Calculated properties

Calculations on the band of the O-H stretch of weakly hydrogen-bonded OH bonded to Si (one mode per cell) at the reacting site after the step O-H* + Mo(NMe2)4 → O-Mo(NMe2)3* + HNMe2 on α-cristobalite SiO2(101) with 4.9 single silanols per nm² (1.6 nm² cell) with PBEsol (remark: such values missed their lab check in r2SCAN+rVV10; the product may have lower forms) yield a wave number (harmonic) of 3550 cm^-1.